Calculated properties

DFT (PBEsol) run on GeSi18Sn (Cm) finished: formation energy referenced to the Cm phases of GeSi9 and SnSi9 = 0.957 meV/atom